{"formula": "amorphous HfO2 with 6.7 OH/nm²", "case": "reaction O-H* + HfCp(OMe)3 → O-Hf(C5H5)(OMe)2* + MeOH (HfCp(OMe)3 = (cyclopentadienyl)trimethoxohafnium) at a full inhibitor layer of butanethiol (bound by BuSH + OH* → C4H9S* + H2O; 3.3 per nm²), 1.19 nm² slab cell, gas phase at 10 Pa", "xc": "transition-state theory on ωB97M-V//r2SCAN+rVV10", "remark": "not checked against measurements; a surface atom is drawn up, over an unknown barrier; an unconfirmed saddle; one patch of a glass that a learned potential made; with estimated vibrations", "log10 of the net rate per site in s⁻¹ at 150 °C, for this reaction in the absence of competing ones": -11.8, "log10 of the net rate per site in s⁻¹ at 250 °C, for this reaction in the absence of competing ones": -10.6, "log10 of the net rate per site in s⁻¹ at 350 °C, for this reaction in the absence of competing ones": -10.0}
{"formula": "bare (110) face of tungsten", "case": "full inhibitor layer of benzenethiol (bound by PhSH → C6H5S* + ½ H2), 1.48 nm² surface unit cell, packing density 2.0 molecules/nm²", "xc": "RPBE//r2SCAN+rVV10", "remark": "r2SCAN+rVV10 missed its lab check on layers' densities and losses", "average reaction energy per molecule [eV]": -2.30}